Relaxed structures from a DFT study of Li on Zn's site at the S core of the 30° Shockley partial in ZnS (F-43m)

They can include metastable forms and reference structures, such as a clean host or a free molecule. Learned potentials proposed many of the starting structures, and made any amorphous part.

The defect in the dipole's cell (LiS288Zn287, charge -1), relaxed in r2SCAN:
576
Lattice="20.4859 -18.6917 0.9476 19.2474 18.6917 -1.1336 0 0 15.2456" pbc="T T T"
S 10.455 8.93 -0.541
Zn 25.907 9.774 -0.522
S 25.902 12.078 -0.485
S 14.926 5.827 -0.389
S 21.56 5.833 -0.353
Zn 17.116 6.586 -0.352
Zn 23.735 6.64 -0.415
S 17.109 8.931 -0.388
S 23.719 8.958 -0.435
Zn 12.67 9.676 -0.448
Zn 19.307 9.712 -0.385
S 12.691 12.04 -0.45
S 19.319 12.048 -0.368
Zn 14.911 12.795 -0.38
Zn 21.524 12.848 -0.398
Zn 21.61 3.505 -0.266
S 21.553 15.177 -0.334
Zn 17.18 15.934 -0.295
S 24.028 -0.406 -0.062
Zn 19.597 0.384 -0.078
Zn 26.152 0.439 -0.093
S 10.934 -0.395 -0.023
Li 13.088 0.429 0.006
S 22.006 -3.504 0.103
Zn 17.542 -2.717 0.098
Zn 24.195 -2.746 0.127
S 26.525 -6.601 0.248
S 15.383 -3.517 0.167
S 28.748 -3.448 0.231
Zn 28.735 -5.838 0.321
Zn 11.012 -2.644 0.329
S 13.261 -6.638 0.352
Zn 30.988 -2.783 0.549
Zn 8.863 -5.818 0.555
S 8.84 -3.527 0.63
S 35.44 -3.546 0.635
Zn 4.523 -2.697 0.74
S 4.583 -0.366 0.848
S 31.176 -0.403 0.814
S 37.767 -0.415 0.765
Zn 35.603 0.381 0.81
Zn 2.425 0.407 0.922
Zn 9.043 0.287 1.028
S 35.745 2.71 0.991
Zn 4.845 3.511 1.109
Zn 31.47 3.603 1.121
S 31.449 5.895 1.188
Zn 29.252 0.626 1.325
S 9.312 2.673 1.28
Zn 7.128 6.587 1.281
S 29.256 2.87 1.356
Zn 11.579 3.358 1.45
S 11.555 5.774 1.437
Zn 27.023 6.693 1.362
S 27.016 8.992 1.373
Zn 24.814 12.871 1.431
S 24.857 5.856 1.488
Zn 13.76 6.537 1.501
S 13.777 8.907 1.465
S 20.416 8.937 1.519
Zn 15.983 9.677 1.513
Zn 22.609 9.738 1.476
S 16.008 12.028 1.526
S 22.611 12.06 1.501
Zn 18.219 12.814 1.541
S 16.116 2.7 1.61
S 22.74 2.716 1.648
Zn 18.288 3.477 1.642
Zn 24.885 3.544 1.566
S 18.246 5.819 1.56
Zn 20.431 6.604 1.55
S 18.259 15.153 1.604
Zn 20.478 15.959 1.581
S 20.737 -0.401 1.842
S 27.326 -0.388 1.841
Zn 16.289 0.351 1.84
Zn 22.893 0.391 1.826
S 14.186 -0.452 1.933
S 23.085 -15.945 2.039
S 18.684 -3.507 2.012
Zn 20.861 -2.732 1.996
Zn 18.711 -15.176 2.068
S 18.765 -12.846 2.138
S 25.377 -12.83 2.138
Zn 20.977 -12.057 2.114
S 20.988 -9.72 2.132
Zn 23.196 -8.951 2.142
S 23.186 -6.605 2.104
Zn 25.39 -5.852 2.143
Zn 18.739 -5.83 2.098
S 25.357 -3.495 2.052
Zn 27.563 -2.758 2.1
Zn 14.268 -2.721 2.091
Zn 14.413 -12.034 2.217
S 27.622 -9.736 2.214
Zn 16.586 -8.934 2.172
S 16.555 -6.621 2.15
S 29.847 -6.609 2.245
S 12.107 -3.549 2.213
S 14.391 -9.729 2.251
Zn 29.838 -8.987 2.299
Zn 12.151 -5.831 2.259
Zn 9.973 -8.925 2.394
S 9.955 -6.63 2.441
Zn 32.073 -5.89 2.399
S 32.109 -3.522 2.458
Zn 34.351 -2.776 2.542
S 5.573 -3.508 2.635
Zn 7.793 -2.7 2.563
S 34.479 -0.426 2.704
Zn 32.351 0.426 2.743
Zn 38.877 0.39 2.679
S 1.31 -0.394 2.819
S 7.804 -0.404 2.825
Zn 5.687 0.404 2.775
Zn 34.698 3.525 2.906
S 5.924 2.745 3.024
S 32.482 2.734 3.01
Zn 30.352 6.68 3.108
Zn 8.201 3.435 3.156
S 8.217 5.812 3.2
Zn 28.118 3.639 3.274
S 28.145 5.923 3.256
Zn 10.446 6.542 3.321
S 10.452 8.923 3.271
Zn 25.904 9.766 3.289
S 25.896 12.07 3.326
S 12.76 2.659 3.418
S 14.908 5.798 3.42
Zn 23.733 6.637 3.397
S 17.1 8.917 3.422
S 23.716 8.954 3.377
Zn 12.666 9.67 3.362
Zn 19.299 9.704 3.425
S 12.689 12.035 3.362
S 19.313 12.04 3.443
Zn 14.908 12.792 3.431
Zn 21.519 12.842 3.414
S 26.01 2.742 3.477
Zn 14.943 3.437 3.489
Zn 21.609 3.504 3.544
S 21.558 5.831 3.458
Zn 17.102 6.57 3.456
S 21.547 15.17 3.478
Zn 17.178 15.932 3.516
S 19.443 2.712 3.562
S 10.932 -0.532 3.714
S 24.028 -0.407 3.749
Zn 19.612 0.383 3.738
Zn 26.151 0.438 3.718
S 17.462 -0.404 3.761
Zn 13.017 0.303 3.774
Zn 22.003 -15.172 3.949
S 22.007 -3.506 3.914
Zn 17.552 -2.726 3.913
Zn 24.196 -2.747 3.939
S 19.779 -15.966 3.969
S 22.063 -12.832 4.018
Zn 17.686 -12.053 4.05
Zn 24.286 -12.065 4.044
Zn 19.883 -8.944 4.038
S 19.862 -6.613 4.007
Zn 22.056 -5.844 4.003
S 15.395 -3.537 3.995
S 28.748 -3.447 4.043
S 15.479 -12.849 4.114
S 17.683 -9.73 4.074
S 24.303 -9.714 4.053
Zn 26.521 -8.964 4.112
S 26.524 -6.598 4.062
Zn 15.441 -5.84 4.065
Zn 28.735 -5.837 4.134
Zn 13.286 -8.942 4.164
S 13.259 -6.644 4.157
Zn 11.036 -2.729 4.173
S 11.082 -9.715 4.285
Zn 8.858 -5.838 4.365
S 8.841 -3.55 4.444
S 35.437 -3.549 4.446
Zn 30.987 -2.783 4.361
Zn 4.516 -2.709 4.557
S 31.177 -0.403 4.626
S 37.763 -0.416 4.575
Zn 35.601 0.382 4.621
S 4.564 -0.379 4.674
Zn 2.412 0.406 4.739
Zn 9.156 0.304 4.821
S 35.744 2.71 4.803
Zn 4.839 3.505 4.933
Zn 31.47 3.603 4.932
S 31.448 5.894 5
Zn 29.252 0.626 5.137
S 9.326 2.675 5.073
Zn 7.124 6.581 5.1
S 29.255 2.869 5.168
S 11.56 5.759 5.241
Zn 27.022 6.688 5.173
S 27.014 8.986 5.184
Zn 24.812 12.867 5.244
Zn 11.579 3.359 5.282
S 24.856 5.853 5.299
Zn 13.764 6.532 5.315
S 13.774 8.9 5.275
S 20.412 8.934 5.33
Zn 15.981 9.672 5.325
Zn 22.605 9.735 5.288
S 16.004 12.023 5.337
S 22.608 12.057 5.312
S 16.117 2.702 5.426
Zn 24.885 3.541 5.378
S 18.241 5.817 5.37
Zn 20.427 6.602 5.361
Zn 18.215 12.81 5.352
S 18.254 15.15 5.415
Zn 20.472 15.956 5.393
S 22.739 2.714 5.458
Zn 18.295 3.477 5.453
Zn 16.308 0.365 5.638
Zn 22.898 0.391 5.639
S 14.166 -0.416 5.721
S 20.742 -0.404 5.657
S 27.326 -0.388 5.653
S 18.69 -3.511 5.827
Zn 20.867 -2.735 5.809
S 23.079 -15.948 5.854
Zn 18.711 -15.176 5.881
S 18.764 -12.846 5.95
Zn 20.976 -12.058 5.928
S 20.987 -9.721 5.944
S 23.185 -6.607 5.917
Zn 18.741 -5.835 5.911
S 25.357 -3.496 5.864
Zn 27.562 -2.759 5.911
Zn 14.261 -2.727 5.885
S 25.374 -12.835 5.953
Zn 14.411 -12.034 6.029
S 27.621 -9.741 6.028
Zn 23.195 -8.952 5.956
Zn 16.586 -8.94 5.986
S 16.557 -6.626 5.969
Zn 25.389 -5.854 5.958
S 14.389 -9.729 6.063
Zn 29.836 -8.991 6.112
S 29.846 -6.613 6.057
Zn 12.159 -5.863 6.077
S 12.123 -3.582 6.052
Zn 9.973 -8.936 6.205
S 9.958 -6.643 6.25
Zn 32.072 -5.893 6.21
S 32.108 -3.525 6.269
S 5.575 -3.514 6.447
Zn 34.35 -2.778 6.354
Zn 7.796 -2.699 6.371
S 34.478 -0.427 6.516
Zn 38.87 0.39 6.492
S 1.299 -0.397 6.631
S 7.829 -0.403 6.569
Zn 5.707 0.391 6.585
Zn 32.351 0.425 6.555
Zn 34.697 3.525 6.718
S 5.934 2.735 6.835
S 32.481 2.734 6.822
Zn 30.351 6.681 6.922
Zn 8.213 3.415 6.976
S 8.222 5.796 7.01
Zn 28.118 3.639 7.086
S 28.145 5.922 7.068
Zn 10.449 6.529 7.132
S 10.452 8.913 7.079
Zn 25.902 9.761 7.1
S 25.895 12.063 7.137
S 12.763 2.668 7.236
S 14.909 5.798 7.235
Zn 23.732 6.634 7.208
S 17.098 8.916 7.234
S 23.714 8.95 7.187
Zn 12.665 9.666 7.174
Zn 19.298 9.702 7.237
S 12.688 12.031 7.172
Zn 14.907 12.79 7.243
Zn 21.517 12.839 7.225
S 26.01 2.742 7.289
Zn 14.95 3.442 7.313
S 21.556 5.828 7.268
Zn 17.104 6.57 7.27
S 19.31 12.038 7.254
S 21.542 15.166 7.287
Zn 17.177 15.93 7.328
S 19.443 2.711 7.374
Zn 21.61 3.502 7.355
S 10.921 -0.536 7.539
Zn 19.607 0.382 7.545
Zn 26.154 0.438 7.531
S 17.45 -0.403 7.562
S 24.031 -0.407 7.561
Zn 12.985 0.325 7.608
S 22.009 -3.506 7.727
Zn 17.556 -2.727 7.723
S 19.778 -15.967 7.781
Zn 22.003 -15.173 7.767
S 22.063 -12.833 7.832
S 19.863 -6.614 7.82
Zn 22.056 -5.844 7.815
S 15.391 -3.521 7.797
Zn 24.198 -2.747 7.751
S 15.477 -12.848 7.926
Zn 17.684 -12.055 7.862
Zn 24.288 -12.07 7.861
S 17.683 -9.732 7.888
S 24.303 -9.719 7.867
Zn 26.523 -8.975 7.93
Zn 19.882 -8.945 7.851
S 26.524 -6.606 7.875
Zn 15.439 -5.83 7.874
Zn 28.733 -5.839 7.944
S 28.747 -3.449 7.854
Zn 13.288 -8.946 7.981
S 13.262 -6.648 7.981
Zn 11.025 -2.735 7.987
S 11.081 -9.714 8.1
Zn 8.858 -5.849 8.172
S 8.84 -3.566 8.245
Zn 30.987 -2.784 8.172
S 35.436 -3.551 8.257
Zn 4.514 -2.712 8.367
S 31.176 -0.404 8.438
S 37.762 -0.418 8.39
Zn 35.601 0.381 8.434
S 4.559 -0.386 8.469
Zn 2.414 0.405 8.544
Zn 9.116 0.269 8.645
S 35.743 2.709 8.614
Zn 31.47 3.603 8.745
Zn 4.859 3.493 8.753
S 31.448 5.895 8.813
Zn 29.253 0.626 8.95
S 9.338 2.651 8.885
Zn 7.14 6.548 8.929
S 29.255 2.87 8.98
Zn 27.023 6.69 8.985
S 27.015 8.988 8.996
Zn 11.582 3.353 9.117
S 11.561 5.757 9.051
S 24.857 5.855 9.11
Zn 13.763 6.533 9.132
S 13.775 8.901 9.087
S 20.412 8.933 9.141
Zn 15.981 9.673 9.137
Zn 22.605 9.731 9.099
S 16.005 12.024 9.149
S 22.604 12.051 9.123
Zn 24.808 12.859 9.055
S 16.122 2.706 9.241
Zn 24.886 3.542 9.189
S 18.244 5.818 9.182
Zn 20.429 6.602 9.173
Zn 18.216 12.811 9.164
S 18.257 15.15 9.227
Zn 20.476 15.956 9.204
S 22.74 2.715 9.27
Zn 18.299 3.479 9.268
Zn 22.897 0.392 9.448
S 14.169 -0.411 9.505
S 20.741 -0.402 9.464
S 27.326 -0.388 9.466
Zn 16.311 0.37 9.454
S 18.689 -3.509 9.637
Zn 20.866 -2.733 9.62
S 23.089 -15.95 9.666
Zn 18.709 -15.177 9.693
Zn 20.974 -12.058 9.739
S 23.185 -6.606 9.728
Zn 18.741 -5.833 9.723
S 25.358 -3.495 9.676
Zn 27.563 -2.759 9.723
Zn 14.262 -2.721 9.7
S 18.763 -12.847 9.762
S 25.381 -12.845 9.766
Zn 14.411 -12.033 9.843
S 27.625 -9.763 9.841
S 20.986 -9.721 9.756
Zn 23.194 -8.951 9.767
Zn 16.585 -8.936 9.797
S 16.556 -6.621 9.777
Zn 25.389 -5.853 9.768
S 14.389 -9.728 9.88
Zn 29.833 -8.993 9.917
S 29.845 -6.614 9.865
Zn 12.154 -5.855 9.896
S 12.12 -3.571 9.866
Zn 9.972 -8.929 10.02
Zn 32.071 -5.893 10.02
S 9.954 -6.635 10.068
S 32.108 -3.525 10.08
Zn 34.35 -2.778 10.165
Zn 7.773 -2.687 10.153
S 5.561 -3.529 10.255
S 34.478 -0.428 10.328
Zn 38.876 0.389 10.303
S 1.307 -0.397 10.443
S 7.83 -0.441 10.371
Zn 5.745 0.361 10.368
Zn 32.351 0.425 10.367
Zn 34.697 3.525 10.53
S 32.481 2.734 10.633
S 5.951 2.715 10.653
Zn 30.351 6.685 10.734
Zn 8.255 3.303 10.833
S 8.235 5.739 10.833
Zn 28.118 3.641 10.898
S 28.145 5.925 10.88
Zn 10.436 6.542 10.932
S 10.45 8.922 10.885
Zn 25.906 9.768 10.913
S 25.899 12.07 10.949
S 14.914 5.804 11.046
Zn 23.735 6.638 11.019
S 17.103 8.921 11.045
S 23.717 8.954 10.999
Zn 12.665 9.67 10.984
Zn 19.302 9.706 11.049
S 12.688 12.036 10.983
Zn 21.521 12.843 11.036
S 12.767 2.668 11.052
S 26.011 2.744 11.101
Zn 14.946 3.443 11.132
S 21.56 5.832 11.08
Zn 17.107 6.574 11.083
S 19.314 12.042 11.066
Zn 14.908 12.793 11.054
S 21.548 15.171 11.1
Zn 17.179 15.932 11.139
S 19.447 2.715 11.187
Zn 21.613 3.505 11.167
Zn 26.152 0.439 11.342
S 10.898 -0.488 11.352
S 17.459 -0.399 11.366
S 24.028 -0.406 11.373
Zn 13.008 0.293 11.433
Zn 19.611 0.386 11.354
S 22.007 -3.504 11.539
Zn 17.55 -2.722 11.533
S 19.78 -15.967 11.591
Zn 22.005 -15.174 11.572
S 22.063 -12.833 11.641
S 19.862 -6.612 11.631
Zn 22.056 -5.842 11.626
S 15.389 -3.519 11.606
Zn 24.196 -2.745 11.562
S 15.479 -12.849 11.738
Zn 17.685 -12.053 11.674
Zn 24.287 -12.068 11.665
S 17.683 -9.73 11.698
S 24.304 -9.716 11.675
Zn 26.523 -8.97 11.731
Zn 19.882 -8.942 11.662
S 26.525 -6.603 11.684
Zn 15.438 -5.824 11.684
S 28.748 -3.449 11.666
Zn 13.286 -8.936 11.795
S 13.259 -6.637 11.798
Zn 28.735 -5.84 11.755
Zn 11.021 -2.7 11.783
S 11.082 -9.71 11.913
Zn 8.857 -5.82 11.99
Zn 30.987 -2.784 11.983
S 8.83 -3.537 12.055
S 35.438 -3.548 12.068
Zn 4.52 -2.707 12.174
S 31.176 -0.404 12.249
S 37.766 -0.416 12.201
Zn 35.603 0.381 12.245
S 4.579 -0.379 12.28
Zn 2.429 0.405 12.353
S 35.745 2.709 12.425
Zn 4.852 3.503 12.54
Zn 31.47 3.604 12.556
S 31.448 5.896 12.624
Zn 7.138 6.569 12.705
Zn 29.252 0.627 12.76
S 9.414 2.637 12.777
S 29.255 2.871 12.791
Zn 27.024 6.694 12.797
S 27.017 8.993 12.808
Zn 11.615 3.449 12.928
S 11.57 5.826 12.851
S 24.859 5.857 12.923
Zn 13.781 6.558 12.942
S 13.783 8.922 12.897
Zn 15.99 9.685 12.948
Zn 22.61 9.739 12.91
S 22.612 12.061 12.934
Zn 24.816 12.872 12.864
Zn 24.886 3.545 13.001
S 18.25 5.825 12.994
Zn 20.434 6.607 12.984
S 20.418 8.939 12.953
S 16.01 12.034 12.96
Zn 18.221 12.816 12.975
S 18.261 15.155 13.039
Zn 20.479 15.961 13.015
S 16.126 2.713 13.053
S 22.741 2.717 13.082
Zn 18.296 3.484 13.08
Zn 9.836 0.251 13.197
Zn 16.289 0.365 13.249
S 14.172 -0.399 13.314
S 20.737 -0.4 13.278
S 27.326 -0.388 13.276
Zn 22.893 0.393 13.261
S 18.685 -3.505 13.448
Zn 20.862 -2.73 13.431
S 23.089 -15.948 13.473
Zn 18.711 -15.176 13.503
Zn 20.976 -12.057 13.549
S 23.186 -6.605 13.539
Zn 18.74 -5.829 13.533
S 25.358 -3.495 13.486
Zn 27.563 -2.758 13.534
Zn 14.258 -2.674 13.506
S 18.764 -12.846 13.572
S 25.38 -12.835 13.569
S 20.988 -9.72 13.567
S 27.625 -9.749 13.644
Zn 23.195 -8.95 13.576
Zn 16.586 -8.934 13.608
S 16.556 -6.62 13.586
Zn 25.39 -5.852 13.577
Zn 14.412 -12.033 13.653
S 14.391 -9.728 13.688
Zn 29.838 -8.992 13.73
S 29.847 -6.612 13.678
Zn 12.15 -5.824 13.709
S 12.111 -3.538 13.673
Zn 9.974 -8.919 13.831
Zn 32.073 -5.891 13.832
S 9.955 -6.624 13.878
S 32.109 -3.523 13.891
Zn 34.352 -2.777 13.977
Zn 7.788 -2.683 13.984
S 5.574 -3.509 14.068
S 34.479 -0.427 14.139
Zn 38.881 0.39 14.114
S 7.81 -0.398 14.234
Zn 5.709 0.426 14.176
Zn 32.351 0.425 14.177
S 1.314 -0.393 14.253
Zn 34.698 3.525 14.34
S 32.482 2.733 14.444
S 5.946 2.759 14.453
Zn 30.352 6.685 14.544
Zn 8.238 3.442 14.595
S 8.227 5.818 14.632
Zn 28.118 3.642 14.709
S 28.146 5.925 14.691
S 12.755 2.759 14.829
Zn 10.457 6.548 14.758
S 26.011 2.744 14.912
Zn 14.928 3.462 14.929
S 19.445 2.715 14.998
S 17.444 -0.396 15.184
S 19.781 -15.966 15.402
Zn 22.005 -15.173 15.38
S 19.862 -6.612 15.441
Zn 22.056 -5.842 15.437
S 15.48 -12.849 15.548
S 22.065 -12.832 15.451
Zn 17.686 -12.053 15.484
Zn 24.289 -12.066 15.472
S 17.684 -9.729 15.508
S 24.305 -9.715 15.485
Zn 26.524 -8.968 15.54
Zn 19.883 -8.942 15.473
Zn 15.438 -5.82 15.492
Zn 13.287 -8.936 15.601
S 11.082 -9.709 15.721
